optB88-vdW on rev-vdW-DF2 geometries predicts that an ordered monolayer of the thiol C11H24OS (R-SH → RS* + ½ H2, R = 11-hydroxyundecyl) on Ir(111) (clean surface) (3.93 molecules/nm², 1 per cell) (remark: this kind of calculation missed its lab check; such changes were mostly too negative; noisy by about 0.05 eV) has an overlayer-induced change in work function ΔW of -2.17 eV. RPBE//rev-vdW-DF2 predicts that SiHCl3(ads) → SiHCl2(ads) + Cl(ads) on Si-terminated CoSi2(111), PF3-precovered at 1.8 nm⁻² (supercell area of 1.12 nm²) (remark: not checked against measurements) has a ΔE_rxn (species adsorbed separately) of -0.28 eV. rev-vdW-DF2 predicts that SiH3SiHSiH3 adsorbed on Si-terminated IrSi(011) (axes b < a < c) precovered with 4.4 PF3 per nm² (supercell area of 1.57 nm²) (remark: this method missed its lab check on clean surfaces; an adsorbate has partly split) has a formation energy referenced to gas-phase SiH4 and H2 of -0.76 eV. HSE06 ΔSCF on r2SCAN+rVV10 geometries gives a surface Hf atom (bonded to 4 O and 2 F, and to F of the adsorbate; 1.1 Å below the adsorbate-free surface's top heavy atom; one of 2 alike) beside reacted SiF4 (split into F3Si (on Hf and O) and F (on Hf)) on F-terminated monoclinic HfO2(001) (7.6 bridging F/nm²) (surface coverage 0.95 nm⁻²) (remark: its lab check passed, but had no case like this; one of several forms of this termination; the surface is metastable, as it has a lower form; its calibration, in a metal, may not carry over; other products may be lower; less sure for a transition metal in a compound) a Hf 4f7/2 BE (vs. E_vac of the adsorbate-free surface, one-point calibration to experiment) of 22.86 eV. DFT (r2SCAN) predicts that an O atom (bonded to 3 Ga; 2.71 Å from the defect) at an O vacancy with one H 2.2 Å away (charge -1; as H on metal; the missing O was bonded to 2 Ga and 1 Zn; the metals nearest to the vacant site are Ga at 1.2 Å, Zn at 1.9 Å, Ga at 2.4 Å, Ga at 2.7 Å and Zn at 3.1 Å) in a-Ga-Zn-O (cation ratio Ga:Zn = 2:1) (remark: not checked against measurements; a learned potential made the glass; metals trap two of the electrons; without the cell's charged background, about 0.2 eV higher per unit of positive charge; with the core hole its sign may differ) has an O 1s XPS binding energy shift (initial-state approximation) referenced to the mean of all O sites in the defect-free film of 0.81 eV and a change in the atom's initial-state O 1s binding energy on introducing the defect of 0.36 eV. r2SCAN+rVV10 predicts that a free-standing slab model of the anatase (I41/amd) TiO2 (101) surface containing 6 cation layers (bare 2×1 supercell of 39 Å² with 2 In substituting for Ti and 1 O vacancy, dopants in cation layer 2 from the surface) (remark: not checked against measurements) has a solution energy (taking up bixbyite In2O3 and giving off rutile TiO2) of 1.429 eV per In and a change in the vacuum level difference across the slab relative to the undoped slab (surface closer to the dopants minus surface farther away) of -0.49 eV. DFT (r2SCAN) predicts that an O atom (bonded to 3 In; 3.25 Å from the defect) at an O vacancy with one H 2.9 Å away (charge -1; as H on metal; the missing O was bonded to 2 Ga and 1 Zn; the metals nearest to the vacant site are In at 2.1 Å, In at 2.1 Å, Zn at 2.2 Å, Zn at 3.3 Å and Ga at 3.4 Å) in a-In–Ga–Zn–O with cation ratio In:Ga:Zn = 2:1:2 (remark: not checked against measurements; a learned potential made the glass; it may ionize in a larger cell; metals trap two of the electrons, and in HSE06 such forms are almost never as stable as charge +1; includes a lasting rearrangement of the glass; without the cell's charged background, about 0.2 eV higher per unit of positive charge; with the core hole its sign may differ) has an O 1s XPS binding energy shift (initial-state approximation) referenced to the mean of all O sites in the defect-free film of -0.27 eV and a change in the atom's initial-state O 1s binding energy on introducing the defect of 0.23 eV. rev-vdW-DF2//r2SCAN+rVV10 gives SiH(NMe2)3 adsorbed on fluorinated bixbyite Y2O3(111), with 3.1 bridging F per nm² (coverage 0.52 per nm², intact) (remark: not checked against measurements) an adsorption energy (negative if bound) of -1.04 eV. hybrid DFT (HSE06) gives a Ta vacancy in a stack of amorphous SiO2 between TaN(001) electrodes with 4.0 more O per nm² (in the electrode's outer plane at interface 1, at a site bonded to 5 N + 1 O, 8.0×10¹³ per cm²) (remark: one site in one model; includes another atom's leaving its site; only its sign was checked against measurements) a ΔΦ_e, positive for increasing effective work function of -0.08 eV. ωB97X-D3(BJ) predicts that gaseous Ru(PF3)5 (name: pentakis(trifluorophosphine)ruthenium) has a smallest ruthenium–phosphorus internuclear separation (central atom to ligand) of 2.200 Å, a largest Ru–P separation between centre and ligand of 2.215 Å, a minimum bond angle θ(P–Ru–P) of 90 ° and a largest ∠P–Ru–P of 180 °. LAK on r2SCAN geometries predicts that an O atom (bonded to 3 In; 2.95 Å from the defect) at an O vacancy (charge 0; the missing O was bonded to 3 In; nearest metals In at 1.7 Å, In at 1.9 Å, In at 2.0 Å, In at 3.6 Å and Zn at 3.7 Å) in a-In–Ga–Zn–O with cation ratio In:Ga:Zn = 3:1:1 (remark: such values missed their lab check; a learned potential made the glass) has a ¹⁷O NMR quadrupolar coupling parameter C_Q of 3.22 MHz. DFT-PBEsol gives the band of the Mo-O stretch of OH bonded to three Mo (one mode per cell) at the reacting site after the step H2O → OH* + H* (H2O dissociates at a bond to H) on Mo(110), with half a layer of O in threefold hollows (2×1) (1.1 nm² cell) (remark: such values missed their lab check in r2SCAN+rVV10; the product may have lower forms) a harmonic wavenumber of 343 cm^-1. hybrid DFT (HSE06) gives an O atom (bonded to 1 H at 0.96 Å, 2 Zn at 1.96 to 2.07 Å and 1 In at 2.21 Å; bonded to the added H; 2.9 Å into the amorphous InGaZn4O7 from the interface) at Mg on Zn's site with added H (charge +1; 2.2 Å into the amorphous InGaZn4O7 from the interface) in a stack of amorphous Al2O3 film on amorphous InGaZn4O7 (remark: one small model of the interface) a ground-state IAO charge of O of -0.97 e. r2SCAN+rVV10 predicts that the reaction Sn* + 4 F* + 3 Hdmae(g) → Sn vacancy + SnF(dmae)3(g) + 3 HF(g) (dmae = 2-dimethylaminoethoxide) at a top Sn atom (originally bonded to 6 F) on SnF4(001) (1.65 nm² supercell) (remark: this method missed its lab check on which materials etch) has an overall reaction energy, normalised to the number of atoms removed of 3.75 eV. r2SCAN+rVV10 gives hydroxylated monoclinic ZrO2(001), with 7.5 bridging OH per nm², after adsorbing 7.5 HF per nm² (1.07 nm² cell) (remark: a rebuilt layer, which a real surface needn't reach) a pre-modification mean Bader charge of surface Zr that becomes bonded to 1 added F of 2.67 e, a mean Bader charge of surface Zr bonded to 1 added F, after modification of 2.73 e, a mean interatomic distance, prior to modification, along the Zr–O back bonds that stay intact, for surface Zr binding 1 added F of 2.157 Å and a final mean length of surviving Zr–O back bonds at surface Zr coordinated by 1 added F of 2.186 Å. DFT (r2SCAN) gives oxygen vacancy in 1:1:1 amorphous In-Sn-Zn oxide (In:Sn:Zn cation ratio) (remark: a learned potential made the glass; not checked against measurements; the RPA puts such levels lower in energy; leaves out sites that trap nothing; some of its traps are shallow in r2SCAN, and may ionise in a larger cell) a standard deviation of the ε(+2/0) transition level across defect sites of 0.40 eV, a site-to-site variation (standard deviation) of the +2/0 level, after any energetically favorable hop at each charge of 0.31 eV and a standard deviation over sites of the +2/0 transition level, both charges at one site of 0.33 eV.